Calculated properties

compound, symmetry, functional, crystallographic density Dx [g cm⁻³], mean distance to the closest neighbouring atom [Å], lattice parameter along the a axis [Å], lattice parameter b [Å], c-axis lattice parameter [Å], angle β between the conventional lattice vectors a and c [deg]
Sn2Ge4Te5S, Pm, PBEsol, 6.091, 2.699, 6.265, 4.070, 12.91, 97.10